Calculated properties

Task: estimate the r2SCAN+rVV10 result for the etch step (*N)2(*NH)SiF + HF(g) + iPrOH(g) → (*N)2SiF2···*NH2 + CH3(CH(CH3)(OH))(g) (HF adding across the Si-N back bond (to *NH), with iPrOH as the proton's relay) on β-Si₃N₄(0001) passivated by 6.0 NH₂ and 6.0 NH per nm² (surface unit cell of 1.50 nm²).
Answer: d(Si–F) of the new bond in the product 1.70 Å and d(N–H) of the new bond in the product 1.05 Å